DFT results

Compound; System; Method; Remark; Axial hyperfine parameter b of ⁹¹Zr (defined by A∥ = a + 2b) [MHz]
monoclinic ZrO2; nearest-neighbor V_O–Ga_Zr pair, charge +2, spin 1/2, on the O site with 3 Zr at a mean 2.09 Å, about C1 symmetry, nucleus: Zr with 7 O at 2.03 to 2.68 Å, 2.68 Å from the atom with the most spin; PBEsol on HSE06 geometries; the isotropic part lacks core polarization; 0.17